At the HSE06-D3(BJ) level, the band of the O-H stretch of weakly hydrogen-bonded OH bonded to Si (the highest in wavenumber of 3 such; one mode per cell) at the reacting site after the step O-H* + HfI4 → O-HfI3* + HI on α-cristobalite SiO2(101) with 4.9 single silanols per nm² (1.6 nm² cell) (remark: such values missed their lab check in r2SCAN+rVV10; the product may have lower forms) shows a harmonic wavenumber of 3863 cm^-1.